Calculated properties

HSE12s predicts that SnPdTe3Se (P3m1) has an electronic DOS in a window of about ±0.2 eV centered on the Fermi energy of 0.373 states/eV per atom. SG4 predicts that InSb has a formation energy per atom of -0.01 eV/atom. Measurements on it find a formation enthalpy of -30.5 kJ/mol (cubic, 298 K).